rev-vdW-DF2 predicts that CCC on Ni(111) has a shortest C–Ni bond length between adsorbate and surface of 1.83 Å and a C–C bond length in the adsorbate of 1.35 Å.